Calculated properties

wurtzite ZnO (space group #186), nitrogen interstitial (N_{i}), charge 0, spin 1/2, about Cs symmetry, nucleus: Zn with 1 N at 1.93 Å and 3 O at 1.96 to 1.97 Å, 1.93 Å from the atom with the most spin by r²SCAN on HSE06 geometries => quadrupole coupling eQVzz/h of ⁶⁷Zn -11.3 MHz, net spin on the atom (in its Voronoi cell) 0.005 electrons